Calculated properties

1. clean TiN (100) facet, H2O adsorbed on a full inhibitor layer of acetylacetone (enol) (bound by Hacac → C5H7O2* + ½ H2; 3.4 per nm²), 1.78 nm² cell: r2SCAN+rVV10 d$_{min}$(O_molecule–Ti_surface) 2.12 Å, d$_{min}$(H_molecule–O_surface) 1.67 Å, maximum relative elongation of the molecule's O–H bonds on adsorption 4 %, net charge of the adsorbed molecule by Bader charge analysis 0.02 e